Mg3 S4 Zn1 in Pm-3m, no. 221, -1.5% biaxial strain in the (001) plane by PET-OMAD-S+D3(BJ) (machine-learned potential) (remark: without LO-TO splitting) → highest-frequency Γ mode without LO–TO splitting 367 cm-1